compound & symmetry & functional & remark & hole mass (harmonic mean over directions) [m_e] \\
\hline
Al3InN4 & Cm & mBJ & doubtful & 1.127 \\
CdZnSe2 & P-4m2 & DFT-PBEsol & - & 0.171 \\